Computed values

interstitial H near the interface of SiO2 on relaxed Si0.25Ge0.75(001), 8.6 Å into the Si0.25Ge0.75 from interface 1, bonded to 1 Ge + 1 Si at charge +1, bonded to 1 Si at charge -1 / DFT (r2SCAN) (remark: one site in one model; the same calculation in HSE06 missed its lab check) / defect transition level (+1/-1) above E_V of Si₀.₂₅Ge₀.₇₅: 0.14 eV